First-principles data

[LDA] Mg5ZnS6 (R3): volume = 21 Å³/atom
[MACE-MPA-0 (machine-learned potential)] P2TaNbO8 (I-4m2): volume = 11 Å³/atom
[SevenNet-l3i5 (machine-learned potential)] Cd2SeTe (P-4m2): volume = 33 Å³/atom
[PET-OMat-S (machine-learned potential)] ZrTi2CrC4 (C2/m), +0.5% biaxial strain in the (001) plane: volume = 11 Å³/atom
[PET-OMat-S (machine-learned potential)] Ti2SiGeO8 (Imm2), (001) biaxial strain, ε = -3%: volume = 9 Å³/atom
[GGA-PBEsol] CdZnSnO4 (Imma), under uniaxial strain of -4.5% in the [100] direction: volume = 13 Å³/atom
[r²SCAN] NiAuSn8 (C222), (001) biaxial strain, ε = +1%: volume = 24 Å³/atom
[MEAM (force field)] Mn2Fe3Co7 (Fmmm): volume = 11 Å³/atom